DFT results

## rhombohedral Sn2Cd2SeTe3 (R-3m, #166)
PET-OMAD-S (machine-learned potential) results
remark: without LO-TO splitting
ω_max(Γ): 132 cm^-1

## cubic YGaBr6 (Fm-3m, #225)
DFT (PBEsol) results
remark: without LO-TO splitting
ω_max(Γ): 215 cm^-1

## monoclinic InAsS2 (C2/m, #12)
PET-OMat-S (machine-learned potential) results
remark: without LO-TO splitting
ω_max(Γ): 353 cm^-1

## orthorhombic Ti2Sn3 (Fdd2, #43)
PET-OMat-S (machine-learned potential) results
remark: without LO-TO splitting
ω_max(Γ): 252 cm^-1

## tetragonal CrRu8 (I4/mmm, #139)
DFT (PBEsol) results
remark: without LO-TO splitting
ω_max(Γ): 242 cm^-1

## tetragonal Y2Sb (P4/nmm, #129)
PET-MAD-S 1.6 (machine-learned potential) results
remark: without LO-TO splitting
ω_max(Γ): 189 cm^-1

## Ni3Al3Si (R-3m)
DFT (PBEsol) results
remark: without LO-TO splitting
ω_max(Γ): 423 cm^-1

## tetragonal Sc2GaAlN4 (I-4, #82), -3% uniaxial strain along [110]
DFT (PBEsol) results
remark: without LO-TO splitting
ω_max(Γ): 653 cm^-1

## orthorhombic Nb3Mo13 (Amm2, #38)
MACE-MPA-0 (machine-learned potential) results
remark: without LO-TO splitting
ω_max(Γ): 256 cm^-1

## NiPd4In (Cmmm)
PET-OMat-S (machine-learned potential) results
remark: without LO-TO splitting
ω_max(Γ): 202 cm^-1

## tetragonal ReFe4Co4Ni (P4mm, #99)
SevenNet-l3i5 (machine-learned potential) results
remark: doubtful: it relaxed to a cell whose proportions differ from the given one's by over 8%; without LO-TO splitting
ω_max(Γ): 342 cm^-1

## hexagonal Ti3Fe (P63/mmc, #194)
DFT (PBEsol) results
remark: without LO-TO splitting
ω_max(Γ): 315 cm^-1